formula  theory  remark  result
Σ19 (532)[-111] symmetric tilt grain boundary in diamond-cubic Ge  r2SCAN  not checked against measurements; a lower structure may exist; may depend on the cell's size  work of separation to the crystal's plain, relaxed faces 1.64 J/m²
(33-61)-twin boundary in WC-prototype TaN  r2SCAN  not checked against measurements  work of separation to the crystal's plain, relaxed faces 3.95 J/m²; work of cleaving the perfect crystal on the boundary's planes 6.83 J/m²
the (-113) twin boundary in monoclinic HfO2  r2SCAN  not checked against measurements; may depend on the cell's size  work of separation to the crystal's plain, relaxed faces 2.79 J/m²
(111) boundary between rutile SnO2 grains tilted symmetrically about [1-10]  r2SCAN  not checked against measurements  work of separation to the crystal's plain, relaxed faces 3.23 J/m²; work of cleaving the perfect crystal on the boundary's planes 4.26 J/m²
(11-21)-twin boundary in WC-prototype MoP  r2SCAN  not checked against measurements  work of separation to the crystal's plain, relaxed faces 3.88 J/m²; work of cleaving the perfect crystal on the boundary's planes 4.98 J/m²
m-ZrO2 (-121) twin boundary  r2SCAN  not checked against measurements; a lower structure may exist  work of separation to the crystal's plain, relaxed faces 2.00 J/m²
the Σ9 (221) twin boundary in B20 CoSi  r2SCAN  not checked against measurements; r2SCAN probably overstates its magnetism  work of separation to the crystal's plain, relaxed faces 3.36 J/m²
Σ53 (950)[001] symmetric tilt grain boundary in fcc Al  r2SCAN  not checked against measurements  work of separation to the crystal's plain, relaxed faces 1.64 J/m²; work of cleaving the perfect crystal on the boundary's planes 2.31 J/m²
rock-salt MgO Σ17 (530)[001] symmetric tilt grain boundary  r2SCAN  not checked against measurements; a lower structure may exist  work of separation to the crystal's plain, relaxed faces 2.07 J/m²
symmetric Σ33 (441) [1-10] tilt boundary in bcc tantalum  r2SCAN  not checked against measurements; may depend on the cell's size  work of separation to the crystal's plain, relaxed faces 4.26 J/m²
the (32-52) twin boundary in hcp Hf  r2SCAN  not checked against measurements; a lower structure may exist; may depend on the cell's size; the boundary is a wide layer  work of separation to the crystal's plain, relaxed faces 3.23 J/m²
the (30-32)[1-210] symmetric tilt grain boundary in hcp Zr  r2SCAN  not checked against measurements; r2SCAN puts another bulk phase lower; a lower structure may exist; may depend on the cell's size  work of separation to the crystal's plain, relaxed faces 2.94 J/m²